Formula; Symmetry; System; Functional; Remark; Calculated band gap Eg [eV]
stannite-type Cu2CdSnTe4; -; ε = +1.6% along [001], all other strain components zero; r2SCAN; doubtful: the gap is so narrow that the bands may be crossed or inverted; 0.10
In3GaS2Te4; P1; -; LDA; -; 1.02
Ag3PSe4; Pmn21; -; LAK; -; 1.16
W3Mo3Al2; P-4m2, tetragonal; -; HSE06; -; 0.00